Calculated properties

Ag4 cluster adsorbed on clean MgO(100), lowest total energy among the structures sampled, no cluster-surface reaction | r²SCAN+rVV10 (remark: this method missed its lab check) | binding energy per atom relative to isolated adatoms (positive = bound): 0.96 eV | reaction energy for cluster(N) → cluster(N−1) + isolated adatom, all adsorbed: 1.55 eV | excess energy per atom relative to the bulk metal: 1.46 eV | per-atom atomisation energy of the adsorbed cluster into gas-phase atoms, leaving the clean slab: 1.72 eV | E_2 + E_2 − EN (adsorbed clusters, N the total number of atoms): 1.03 eV
2-atom ruthenium cluster on the bare (110) surface of rutile TiO2, lowest total energy among the structures sampled, no cluster-surface reaction | HSE06+D3(BJ)//r²SCAN+rVV10 (remark: the same calculation in r2SCAN+rVV10 missed its lab check; the program warned about an electronic state; depends on the slab's thickness) | binding energy per atom relative to isolated adatoms (positive = bound): 0.65 eV | reaction energy for cluster(N) → cluster(N−1) + isolated adatom, all adsorbed: 1.29 eV | per-atom atomisation energy of the adsorbed cluster into gas-phase atoms, leaving the clean slab: 2.97 eV
Ir3 cluster adsorbed on clean IrO2(110), lowest total energy among the structures sampled, no cluster-surface reaction | RPBE (remark: the same calculation in r2SCAN+rVV10 missed its lab check; may include a change of the surface itself; the thin slab distorts) | binding energy per atom relative to isolated adatoms (positive = bound): 1.14 eV | reaction energy for cluster(N) → cluster(N−1) + isolated adatom, all adsorbed: 1.48 eV
m-HfO2(-111)-supported Zn_5 cluster (bare support), lowest total energy among the structures sampled, no cluster-surface reaction | rev-vdW-DF2 (remark: the same calculation in r2SCAN+rVV10 missed its lab check) | binding energy per atom relative to isolated adatoms (positive = bound): 0.18 eV | reaction energy for cluster(N) → cluster(N−1) + isolated adatom, all adsorbed: 0.36 eV | excess energy per atom relative to the bulk metal: 0.67 eV | per-atom atomisation energy of the adsorbed cluster into gas-phase atoms, leaving the clean slab: 0.44 eV | E_3 + E_2 − EN (adsorbed clusters, N the total number of atoms): 0.53 eV
Pd2/Cu(100), lowest total energy among the structures sampled, no cluster-surface reaction | GGA-PBEsol (remark: the same calculation in r2SCAN+rVV10 missed its lab check) | binding energy per atom relative to isolated adatoms (positive = bound): 0.14 eV | reaction energy for cluster(N) → cluster(N−1) + isolated adatom, all adsorbed: 0.28 eV | excess energy per atom relative to the bulk metal: 0.39 eV | per-atom atomisation energy of the adsorbed cluster into gas-phase atoms, leaving the clean slab: 4.06 eV
3-atom Ta cluster on TiN(111) terminated by a complete NH layer at the positions of the next N layer, best structure found, including reacted configurations | r²SCAN+rVV10 (remark: this method missed its lab check; it reacts with the surface, and a lower structure may well be missing; an idealized termination) | binding energy per atom relative to isolated adatoms (positive = bound): -0.44 eV | excess energy per atom relative to the bulk metal: 0.39 eV | per-atom atomisation energy of the adsorbed cluster into gas-phase atoms, leaving the clean slab: 7.91 eV
a 6-atom Cu cluster on α-cristobalite SiO2(101) with 2.4 OSiMe3 and 2.4 OH per nm², lowest form found, unreacted with the surface | r²SCAN+rVV10 (remark: this method missed its lab check; an atom lies within the surface; may include a change of the surface itself; includes the cost of raising sunken adatoms to the surface) | binding energy per atom relative to isolated adatoms (positive = bound): 1.70 eV | reaction energy for cluster(N) → cluster(N−1) + isolated adatom, all adsorbed: 2.51 eV
a 3-atom W cluster on Si(100)-(2×1), with one NH2 and one H on each dimer, and every NH2 on the same side of the row, lowest form found, including any reaction with the surface | r²SCAN+rVV10 (remark: this method missed its lab check; an atom lies within the surface; includes the cost of raising sunken adatoms to the surface; it reacts with the surface, and a lower structure may well be missing) | binding energy per atom relative to isolated adatoms (positive = bound): 1.30 eV
a 6-atom W cluster on bare α-MoO3(010), lowest form found, unreacted with the surface | r²SCAN+rVV10 (remark: this method missed its lab check; an atom lies within the surface; includes the cost of raising sunken adatoms to the surface; rests on an intact structure that is metastable against reacting with the surface) | binding energy per atom relative to isolated adatoms (positive = bound): -0.59 eV
Rh3 cluster adsorbed on clean GaN(10-10), lowest total energy among the structures sampled, no cluster-surface reaction | GGA-PBEsol (remark: the same calculation in r2SCAN+rVV10 missed its lab check) | binding energy per atom relative to isolated adatoms (positive = bound): 0.91 eV | reaction energy for cluster(N) → cluster(N−1) + isolated adatom, all adsorbed: 1.21 eV | excess energy per atom relative to the bulk metal: 2.01 eV | per-atom atomisation energy of the adsorbed cluster into gas-phase atoms, leaving the clean slab: 4.67 eV
Al 4-mer on monolayer hexagonal BN, lowest total energy among the structures sampled, no cluster-surface reaction | GGA-PBEsol (remark: the same calculation in r2SCAN+rVV10 missed its lab check) | binding energy per atom relative to isolated adatoms (positive = bound): 1.48 eV | reaction energy for cluster(N) → cluster(N−1) + isolated adatom, all adsorbed: 2.28 eV | excess energy per atom relative to the bulk metal: 1.97 eV | per-atom atomisation energy of the adsorbed cluster into gas-phase atoms, leaving the clean slab: 1.84 eV | E_2 + E_2 − EN (adsorbed clusters, N the total number of atoms): 2.85 eV
a 6-atom Ti cluster on W(110), lowest form found, unreacted with the surface | r²SCAN+rVV10 (remark: this method missed its lab check) | binding energy per atom relative to isolated adatoms (positive = bound): 0.21 eV | reaction energy for cluster(N) → cluster(N−1) + isolated adatom, all adsorbed: 0.35 eV | excess energy per atom relative to the bulk metal: -0.47 eV | per-atom atomisation energy of the adsorbed cluster into gas-phase atoms, leaving the clean slab: 5.35 eV | E_4 + E_2 − EN (adsorbed clusters, N the total number of atoms): 0.57 eV | E_3 + E_3 − EN (adsorbed clusters, N the total number of atoms): 0.58 eV
Al2 cluster adsorbed on clean InP(110), lowest total energy among the structures sampled, no cluster-surface reaction | r²SCAN+rVV10 (remark: this method missed its lab check; may include a change of the surface itself; the flat form isn't level) | binding energy per atom relative to isolated adatoms (positive = bound): 0.12 eV | reaction energy for cluster(N) → cluster(N−1) + isolated adatom, all adsorbed: 0.24 eV
Ir_3 on clean β-Si3N4(0001), lowest total energy among the structures sampled, no cluster-surface reaction | rev-vdW-DF2 (remark: the same calculation in r2SCAN+rVV10 missed its lab check; the surface is metastable, as it has a lower form) | binding energy per atom relative to isolated adatoms (positive = bound): 0.44 eV | reaction energy for cluster(N) → cluster(N−1) + isolated adatom, all adsorbed: 0.51 eV | excess energy per atom relative to the bulk metal: 1.06 eV | per-atom atomisation energy of the adsorbed cluster into gas-phase atoms, leaving the clean slab: 6.65 eV
Al_3 cluster supported on a MoS2 monolayer, lowest total energy among the structures sampled, no cluster-surface reaction | rev-vdW-DF2 (remark: the same calculation in r2SCAN+rVV10 missed its lab check; a cluster changed between flat and heaped in this method; the heaped form may be barely stable, or a saddle) | binding energy per atom relative to isolated adatoms (positive = bound): 0.31 eV | reaction energy for cluster(N) → cluster(N−1) + isolated adatom, all adsorbed: 0.60 eV | excess energy per atom relative to the bulk metal: 1.52 eV | per-atom atomisation energy of the adsorbed cluster into gas-phase atoms, leaving the clean slab: 1.83 eV
a 6-atom Ag cluster on bare θ-TaN(0001), ending in Ta, lowest form found, unreacted with the surface | RPBE (remark: the same calculation in r2SCAN+rVV10 missed its lab check) | binding energy per atom relative to isolated adatoms (positive = bound): -0.07 eV | reaction energy for cluster(N) → cluster(N−1) + isolated adatom, all adsorbed: -0.13 eV | excess energy per atom relative to the bulk metal: -0.50 eV | per-atom atomisation energy of the adsorbed cluster into gas-phase atoms, leaving the clean slab: 2.52 eV | E_4 + E_2 − EN (adsorbed clusters, N the total number of atoms): -0.16 eV | E_3 + E_3 − EN (adsorbed clusters, N the total number of atoms): -0.18 eV